Calculated properties

formula & space group & case & method & remark & surface energy σ [J/m2] \\
\hline
orthorhombic CdSr$_2$Sb$_2$ & Cmc2$_1$, #36 & (100)-oriented surface, film 7.1 angstroms in thickness & r2SCAN meta-GGA & - & 0.8 \\
monoclinic AgPd$_6$Mn$_2$ & C2/m, #12 & (100)-oriented surface, film 8.2 angstroms in thickness & GGA-PBEsol & not the ground state & 1.9 \\